When gaseous PS2 (name: phosphorus disulfide) is calculated with ωB97M-V//ωB97X-D3(BJ) (remark: not checked against measurements), the adiabatic ionization energy (rearranged cation) is 8.30 eV, the EA_vert is 2.64 eV, the adiabatic electron affinity is 3.12 eV and the vertical detachment energy of the anion is 3.39 eV.